Sr2NiCu3Si2 in No. 156, neutral Si on the Cu site (Si_Cu) (site 2 of 3), calculated in a cell of 32 atoms; BEEF-vdW; density of states within about 0.4 eV of the Fermi energy: 0.414 states/eV per atom
MnNiF6 in No. 148; PBEsol+DMFT; largest lasting magnetic moment of any d shell in the paramagnetic regime: 2.956 μ_B; instantaneous d-shell moment (maximum over sites): 3.080 μ_B
W2NCl8 in No. 2, Br on the Cl site (Br_Cl) (site 4 of 4), 1 of 24 replaced; r2SCAN+rVV10; lattice constant a: 6.273 Å; length of lattice vector b: 6.306 Å; c-axis length: 6.943 Å; mean shortest interatomic distance from the doping site: 2.427 Å; change in cell volume per atom: 0.915 %
NiAs-type titanium(II) selenide, I on the Se site (I_Se), 1 of 18 replaced; r²SCAN (remark: doubtful: the average over energy may be far from the value at the Fermi level itself, and can even change the other way); density of states within about 0.4 eV of the Fermi energy: 0.718 states/eV per atom
ordered Cs0.8K0.2H, slab cut parallel to the (11-20) plane, slab thickness of about 9 Å, indexed in the ordered cell, Cs atoms nearest the surface replaced with Rb; PBEsol; ionization energy: 3.3 eV
Mg5AgSn4 in No. 123, (110) facet, 4.7 Å thick film; WC (remark: doubtful); density of states within about 0.2 eV of the Fermi energy: 0.331 states/eV per atom
CsCuC2 in No. 131, N on the C site (N_C), 1 of 16 replaced; GAM (remark: doubtful); total magnetic moment per cell: 0.926 μ_B
CoPt4Ni4 in No. 139; PBEsol+DMFT; largest lasting magnetic moment of any d shell in the paramagnetic regime: 1.346 μ_B; instantaneous d-shell moment (maximum over sites): 1.806 μ_B; effective mass enhancement: 2.196
Ti3Mo3Al2 in No. 155, neutral Ti on the Al site (Ti_Al), 32-atom supercell, elemental reference states; SevenNet-0 (machine-learned potential); energy of formation: 0.5 eV
Pt3Ni7 in No. 12, (110) facet, 14.0 Å thick film; PBEsol; surface energy per unit area: 2.6 J/m²
V4Co5Sb5 in No. 82, Hf on the vanadium site (Hf_V), 1 of 8 replaced; r2SCAN+rVV10; substitutional energy: -0.3 eV
Hf2Ge in No. 189, neutral Ge-site vacancy (V_Ge) (site 2 of 2), in the germanium-rich limit, using a cell of 27 atoms; PET-OMat-S (machine-learned potential); energy of formation: 3.3 eV
ZrBrCl in R3m; r2SCAN+D3(BJ); average volume per atom: 23 Å³/atom
Ra2GeO4 in I4/mmm, (001) surface, 6.7 Å film; HSE06; ionization energy: 3.6 eV
TaW7 in No. 115; r²SCAN; lattice constant a: 5.077 Å; c-axis length: 5.079 Å
Co3Sn2Se2 in No. 166, Pb on the Sn site (Pb_Sn) (8-fold site), 1 of 8 replaced; PBEsol; lattice constant a: 5.368 Å; c-axis length: 13.61 Å; avg. dopant–NN distance (8 neighbors): 2.790 Å; change in cell volume per atom: 0.998 %
SrAg2GaSn in No. 107; PBEsol; density of states within about 0.4 eV of the Fermi energy: 0.426 states/eV per atom
ferroelectric orthorhombic hafnium(IV) oxide, Pb on the Hf site (Pb_Hf), 1 of 8 replaced; HSE06; calculated largest gap near EF: 3.828 eV; calculated gap between the highest occupied and lowest unoccupied levels: 3.828 eV [measured: undoped HfO2 (phase not stated): band gap 5.6 eV]
CaZrIr4Si4 in No. 123, Pt on the Ir site (Pt_Ir), 1 of 12 replaced; HSE06 (remark: doubtful: it includes the strain energy of another functional's geometry); substitutional energy: 0.2 eV
Ba5SbP2 in No. 69; r²SCAN; lattice constant a: 12.57 Å; length of lattice vector b: 12.58 Å; c-axis length: 15.40 Å
Ca2ScSbO6 in No. 225; PBEsol; average high-frequency dielectric constant: 4.208; directionally averaged long-wavelength refractive index: 2.051; ne − no: 0.000
Y2SnN in No. 194; PET-OMat-S (machine-learned potential); ΔHf: -1.2 eV per atom
CrAg8 in No. 139, neutral Ag-site vacancy (V_Ag) (next to 11 Ag and 1 Cr), in the chromium-rich limit, using a cell of 27 atoms; LDA (remark: doubtful: it includes the strain energy of another functional's geometry); energy of formation: 1.4 eV
Mg5AuZn2 in No. 69, neutral native Au interstitial (Au_i), 32-atom supercell, elemental reference states; PET-MAD-S 1.6 (machine-learned potential); energy of formation: 0.1 eV